First-principles data

With r²SCAN+rVV10, we obtain for Im-3m Li(110) on Pnma TiB(210) an ideal work of separation of 1.95 J m⁻², a minimum interfacial distance of 2.23 Å and an interfacial contact potential of -1.11 eV. Calculations on Cu(111) on TiO2(110) (brookite structure) with r²SCAN+rVV10 (remark: this method failed a lab check: a work of adhesion's change between two substrates) yield an ideal work of separation of 0.770 J m⁻², a work of adhesion (lesser of the work of separation and twice the metal surface energy) of 0.767 J m⁻² and an equilibrium contact angle of 126 deg. With r²SCAN+rVV10 with HSE06 band edges, we obtain for the FeB-type TiB(101)/hexagonal AlN(10-10) contact (remark: this method failed a lab check: a barrier's change between two metals on one substrate) a barrier height Φ_Bn of 1.91 eV and a barrier height Φ_Bp of 3.74 eV. With a dielectric-dependent hybrid + spin-orbit coupling, we obtain for the La0.5Bi0.5ScO3/SrHfO3 interface on NdScO3(001) a valence band offset (first layer relative to the second layer) of 1.16 eV, a calculated band gap E_g of the first layer of 3.83 eV and a calculated band gap E_g of the second layer of 6.32 eV.